Na4Np3PuTe8 (R-3m) by r²SCAN+rVV10 → magnetic moment 1.1 μB/atom